DFT results

MS2 run on ordered Cs₀.₂₅K₀.₇₅Au (space group Im3̄m) finished: volume = 32.6 Å³/atom